Simulation summary

With GGA-PBE, we obtain for PdPtGeSi in Pm, No. 6 (-3.6% uniaxial strain along [001]) a D(E) averaged from about 0.4 eV below to about 0.4 eV above EF of 0.284 states/eV per atom, an E(ε) − E(0) of 10.50 meV atom⁻¹ and an axial stress under uniaxial loading (tensile positive) of -5.907 GPa.
With PBE+rVV10L, we obtain for WTi2ReS8 in P-6m2, No. 187 (remark: doubtful) a D(E) averaged from about 0.4 eV below to about 0.4 eV above EF of 0.371 states/eV per atom and a spin polarisation in the vicinity of the Fermi level of 12.99 %.
Calculations on MgCo6P4 in P-6m2, No. 187 with GGA-PBEsol yield a D(E) averaged from about 0.4 eV below to about 0.4 eV above EF of 0.572 states/eV per atom.
Calculations on NbMo3Se8 in Pmm2 with vdW-DF2 (remark: doubtful) yield a D(E) averaged from about 0.4 eV below to about 0.4 eV above EF of 0.276 states/eV per atom.
Calculations on WNbSe2Te2 in P3m1 (-0.8% biaxial strain in the (0001) plane) with LDA (remark: doubtful) yield a D(E) averaged from about 0.4 eV below to about 0.4 eV above EF of 0.495 states/eV per atom.
Calculations on VZr4Ti3Si8 in Pm, No. 6 with LDA yield a D(E) averaged from about 0.4 eV below to about 0.4 eV above EF of 0.463 states/eV per atom.
Calculations on Sc3P2 in P4/m, No. 83 (-1.5% biaxial strain in the (001) plane) with r²SCAN yield a D(E) averaged from about 0.4 eV below to about 0.4 eV above EF of 0.753 states/eV per atom.
With rev-vdW-DF2, we obtain for Al3B3N5P in P3m1, No. 156 a D(E) averaged from about 0.4 eV below to about 0.4 eV above EF of 0.066 states/eV per atom.
Calculations on HfZr2N3 in P2/m, No. 10 (-0.75% biaxial strain in the (001) plane) with GGA-PBEsol yield a D(E) averaged from about 0.4 eV below to about 0.4 eV above EF of 0.314 states/eV per atom.
Calculations on NbMo3S3Se2Te3 in Pm (+2.25% uniaxial strain along [100]) with PBE+D3(BJ) (remark: doubtful) yield a D(E) averaged from about 0.4 eV below to about 0.4 eV above EF of 0.280 states/eV per atom.
Calculations on Zr5HfCN5 in P3m1, No. 156 (+1.5% uniaxial strain along [1-100]) with AM05 yield a D(E) averaged from about 0.4 eV below to about 0.4 eV above EF of 0.293 states/eV per atom.
Calculations on Pb2Ge5Si5 in P3m1 (+1.6% biaxial strain in the (0001) plane) with r²SCAN yield a D(E) averaged from about 0.4 eV below to about 0.4 eV above EF of 0.072 states/eV per atom, an E(ε) − E(0) of 5.540 meV atom⁻¹ and a mean in-plane stress σ∥ (positive = tensile) of 2.298 GPa.